Calculated properties

| crystal | space group | system | theory | remark | result |
|---|---|---|---|---|---|
| SiH2I adsorbed on Ni-terminated δ-Ni2Si(100) (axes b < a < c) precovered with 22.9 Ni per nm² | - | 1.05 nm² cell | rev-vdW-DF2 | an adsorbed state may be short-lived | shortest bond from adsorbate Si to surface Ni 2.16 Å; shortest bond from adsorbate H to surface Ni 1.61 Å; shortest bond from adsorbate I to surface Ni 2.56 Å; longest Si-H bond length within the adsorbate 1.67 Å; Si-I bond length within the adsorbate 2.71 Å |
| hexagonal lanthanum oxide | P-3m1, No. 164 | substitutional C impurity at the O site, M_tot = 1 μ_B at q = +5, M_tot = 0 μ_B at q = +4, metastable state at q = +4 | DD-r²SCAN + one-dimensional multiphonon theory with HSE06 coupling | one charge is never the lowest (negative U); an unsure charge correction; other routes probably dominate; such values missed their lab check badly, and real capture can be far faster | direct multiphonon capture cross-section at 300 K (electron capture at charge +5) 2.8e-19 cm² |
| bare Rh(111) surface | - | band of the C-H stretch of CH3 bonded to C (mixed with the C-H stretch of CH2 bonded to C and two Rh; the higher in wavenumber of 2 such; one mode per cell) at the reacting site before the step Et* + H* → C2H6 (earlier: C2H6 dissociates at a bond to H), computational cell 1.0 nm² in area | r²SCAN+rVV10 | such values missed their lab check in r2SCAN+rVV10 | harmonic wavenumber 3000 cm-1; anharmonic wavenumber (Morse estimate) 2869 cm-1; harmonic wavenumber with D in place of H 2190 cm-1 |
| wurtzite AlN | P63mc | Re on Al's site, charge +3, spin 1/2, about Cs symmetry, nucleus: Al with 4 N at 1.85 to 1.99 Å, 3.13 Å from the atom with the most spin | r²SCAN on HSE06 geometries | - | quadrupole coupling eQVzz/h of ²⁷Al 12.4 MHz; net spin on the atom (in its Voronoi cell) 0.013 electrons |